Computed values

At the optB86b-vdW on r2SCAN geometries level, Zr dissolved in CuAl2 (space group I4/mcm) (rich conditions defined by equilibrium with the elemental solids or by vacancy formation energies falling to zero, other intermetallic or compound phases disregarded) (remark: the same calculation in r2SCAN missed its lab check; this route is in doubt) shows a Q (V_Al mechanism, equilibrium, Cu-rich, from the most stable site) of 1.81 eV and an equilibrium Ea for Al-vacancy-assisted diffusion from the ground-state site, Al-rich of 2.05 eV. At the r²SCAN level, dissolved Na in TiAl3 (space group I4/mmm) (rich limits set by the pure elements or spontaneous vacancies, ignoring other compounds) (remark: this method missed its lab check; this route is in doubt) shows a Q (V_Al mechanism, equilibrium, Ti-rich, from the most stable site) of 3.08 eV and an equilibrium Ea for Al-vacancy-assisted diffusion from the ground-state site, Al-rich of 5.04 eV.